DFT (PBEsol) run on CdCo₃N in Pm-3m, substitutional C impurity at the N site, 1 in 7 finished: N(E) within ~0.4 eV of EF = 1.065 states/eV per atom, spin polarization near EF = -37.65 %, net spin magnetisation per cell = 20.07 μB, largest on-site spin moment = 0.984 μB
SG4 run on Au₄Ba₂GaGe₃ in P-4m2 finished: N(E) within ~0.4 eV of EF = 0.481 states/eV per atom
BLYP run on SeY₃ in C2/m finished: N(E) within ~0.4 eV of EF = 1.294 states/eV per atom
DFT (PBEsol) run on Fe₁₁Ge₅ in Pm-3m finished: N(E) within ~0.4 eV of EF = 0.940 states/eV per atom, spin polarization near EF = 15.09 %, largest on-site spin moment = 2.627 μB